Calculated properties

Q: What does rev-vdW-DF2 give for the band of the antisymmetric C-H stretch of CH3 bonded to Si (6 modes per cell) at the reacting site before the step O-SiMe3* + WF6 → O-WF5* + SiMe3F (earlier: SiMe3(NMe2) binds at O-H and loses NMe2 as HNMe2) on SiO₂(101) (α-cristobalite, 4.9 single silanols/nm²) (lateral cell size 1.6 nm²) (remark: not checked against measurements)?
A: The IR intensity per cell with the field normal to the surface is 14 km/mol.